## TiCl4 (titanium tetrachloride) [#13]
PBE+D3(BJ) results
average distance between Ti and its 6 nearest neighbours: 2.374 Å

## NbO8Ti2W [#6]
DFT (r2SCAN) results
average distance between Ti and its 6 nearest neighbours: 1.968 Å

## HfO8TiZr2 [#2]
DFT (PBEsol) results
average distance between Ti and its 6 nearest neighbours: 1.982 Å

## HfO8SiTi2 [#6]
DFT (PBEsol) results
average distance between Ti and its 6 nearest neighbours: 1.958 Å

## ordered Zr0.25Ti0.75N [#12]
DFT (PBEsol) results
average distance between Ti and its 6 nearest neighbours: 2.134 Å